Simulation summary

| formula | case | functional | remark | result |
|---|---|---|---|---|
| amorphous SiO2 with 2.1 OSiMe3 and 2.1 OH per nm² | O atom (in O2; bonded to O, and to C of the surface) of reacted O2 (turned into CH3O2 (with CH3 from the slab, on Si)), coverage 0.69 per nm² | r2SCAN ΔSCF on r2SCAN+rVV10 geometries | its lab check passed, but had no case like this; one small patch, and a learned potential made the glass; the surface is metastable, as it has a lower form; other products may be lower; less sure, as electrons probably drifted into a level that the hole pulls down | O 1s binding energy (referenced to the vacuum level of the adsorbate-free surface, calibrated to one measured line) 538.55 eV; O 1s binding energy shift relative to the substrate peak 0.96 eV; final-state component of the O 1s CLS (referenced to the substrate line) -0.14 eV |
| surface-hydroxylated (0001) α-Al2O3 (areal density of bridging OH = 15.3 nm⁻²) | O atom (in a molecule with no bond to the surface; bonded to C; one of 6 alike) of intact adsorbed dicobalt hexacarbonyl tert-butylacetylene, surface coverage 0.73 nm⁻² | r2SCAN ΔSCF on r2SCAN+rVV10 geometries | its lab check passed, but had no case like this; less sure, as electrons probably drifted into a level that the hole pulls down | O 1s binding energy (referenced to the vacuum level of the adsorbate-free surface, calibrated to one measured line) 538.60 eV; O 1s binding energy shift relative to the substrate peak 4.36 eV; final-state component of the O 1s CLS (referenced to the substrate line) -0.04 eV |
| (110) surface of molybdenum with a 2×1 superstructure of oxygen in threefold hollows at half-monolayer coverage | O atom (in C9H21O3Ti; bonded to C and Ti; one of 2 alike) of reacted Ti(OiPr)4 (split into C9H21O3Ti (on Mo and O) and C3H7O (on Mo)), surface coverage 0.55 nm⁻² | PBEsol ΔSCF on r2SCAN+rVV10 geometries | its lab check passed, but had no case like this; other products may be lower | O 1s core-level binding energy relative to EF (calibrated against one experimental peak) 531.03 eV |
| amorphous SiO2 capacitor with Ru(0001) electrodes and 1.1 excess O atoms per nm² | O atom (bonded to 1 Si at 1.58 Å and 1 La at 2.25 Å with an angle of 110°; bonded to the added La; 3.5 Å into the amorphous SiO2 from the electrode's outer plane) at La on Si's site (2.8 Å into the amorphous SiO2 from the electrode's outer plane) in a stack | r2SCAN ΔSCF | atoms' shifts narrowly missed their lab check; one small model of the interface; the oxide's binding energies are probably too high | Fermi-level-referenced O 1s binding energy (calibrated with one measured line) 530.14 eV |
| NH2/H-terminated GaN(10-10) (one NH2 on each top-layer Ga, one H on each top-layer N) | O atom (in C2H3O2, which has no bond to the surface; bonded to C; accepting 2 H bonds from N; one of 2 alike) of reacted acetic acid (split into C2H3O2 (with no bond to the surface) and H (on N)), surface coverage 1.01 nm⁻² | HSE06 ΔSCF on r2SCAN+rVV10 geometries | its lab check passed, but had no case like this; other products may be lower | O 1s binding energy (referenced to the vacuum level of the adsorbate-free surface, calibrated to one measured line) 534.90 eV |
| hydroxyl-covered hexagonal La2O3(0001) bearing 10.0 OH groups per square nanometer | surface O atom (bonded to 3 La, and to Zr of the adsorbate; 0.9 Å below the adsorbate-free surface's top heavy atom) beside the adsorbed product of the step O-H* + ZrCl4 → O-ZrCl3* + HCl, surface coverage 0.83 nm⁻² | HSE06 ΔSCF on r2SCAN+rVV10 geometries | its lab check passed, but had no case like this; one of several forms of this termination; the surface is metastable, as it has a lower form; the product may have lower forms; a little less sure, as it converged slowly | O 1s binding energy (referenced to the vacuum level of the adsorbate-free surface, calibrated to one measured line) 533.13 eV |
| monoclinic HfO2(-111) hydroxylated to 2.3 bridged and 2.3 terminal OH groups/nm² | surface O atom (bonded to Hf, and to P of the adsorbate; 0.1 Å above the adsorbate-free surface's top heavy atom) beside reacted PCl3 (split into Cl2P (on Hf and O) and Cl (on Hf)), surface coverage 0.76 nm⁻² | HSE06 ΔSCF on r2SCAN+rVV10 geometries | its lab check passed, but had no case like this; other products may be lower | O 1s binding energy (referenced to the vacuum level of the adsorbate-free surface, calibrated to one measured line) 536.64 eV; O 1s binding energy shift relative to the substrate peak 1.44 eV |
| hydroxyl-covered monoclinic ZrO2(001) with a bridging OH density of 7.5 × 10¹⁴ cm⁻² | surface O atom (bonded to 2 Zr, and to Hf of the adsorbate; 0.7 Å below the adsorbate-free surface's top heavy atom; one of 2 alike) beside the adsorbed product of the step O-H* + Hf(NMe2)4 → O-Hf(NMe2)3* + HNMe2, surface coverage 0.93 nm⁻² | HSE06 ΔSCF on r2SCAN+rVV10 geometries | its lab check passed, but had no case like this; the product may have lower forms | O 1s binding energy (referenced to the vacuum level of the adsorbate-free surface, calibrated to one measured line) 534.65 eV; O 1s binding energy shift relative to the substrate peak -0.40 eV |
| OH/H-terminated Si(100)-(2×1) (one of each per dimer, all OH on the same side of the dimer row) | surface O atom (bonded to H, and to Si of the adsorbate; donating an H bond to O; 0.6 Å above the adsorbate-free surface's top heavy atom) beside reacted SiCl2 (turned into Cl2HOSi (with OH from the slab, on Si)), surface coverage 0.85 nm⁻² | HSE06 ΔSCF on r2SCAN+rVV10 geometries | its lab check passed, but had no case like this; the surface is metastable, as it has a lower form; other products may be lower | O 1s binding energy (referenced to the vacuum level of the adsorbate-free surface, calibrated to one measured line) 536.48 eV |
| pristine ruthenium (0001) substrate | O atom (bonded to C and Ru, and to Ru of the surface; O-C 1.39 Å, O-Ru 2.08 Å, O-surface Ru 2.04 Å) of intact adsorbed Ru(acac)3, surface coverage 0.63 nm⁻² | PBEsol ΔSCF on r2SCAN+rVV10 geometries | its lab check passed, but had no case like this; partly dissociated, with a bond stretched by over 18% | O 1s core-level binding energy relative to EF (calibrated against one experimental peak) 531.45 eV |
| OH/H-terminated Ge(100)-(2×1) (one of each per dimer, all OH on the same side of the dimer row) | surface O atom (bonded to Ge, and to Ti of the adsorbate; 0.1 Å above the adsorbate-free surface's top heavy atom) beside the adsorbed product of the step O-H* + Ti(OiPr)4 → O-Ti(OiPr)3* + iPrOH, surface coverage 0.78 nm⁻² | PBEsol ΔSCF on r2SCAN+rVV10 geometries | its lab check passed, but had no case like this; the product may have lower forms | O 1s binding energy (referenced to the vacuum level of the adsorbate-free surface, calibrated to one measured line) 535.05 eV |
| hydroxylated wurtzite ZnO(0001), with 5.6 bridging OH per nm² | surface O atom (bonded to H and Zn, and to Si of the adsorbate; donating an H bond to O; 0.6 Å above the adsorbate-free surface's top heavy atom) beside intact adsorbed trisilylamine, coverage 0.92 per nm² | r2SCAN ΔSCF on r2SCAN+rVV10 geometries | its lab check passed, but had no case like this; the slab has an unscreened polarization field; the slab's own field lowers the top's lines by roughly 0.2 eV against the substrate's; at best metastable, as a reacted form is lower; a bond of the surface opens | O 1s binding energy (referenced to the vacuum level of the adsorbate-free surface, calibrated to one measured line) 534.58 eV; O 1s binding energy shift relative to the substrate peak 1.31 eV; initial-state part of BE(O 1s) − BE(substrate O 1s) 0.19 eV |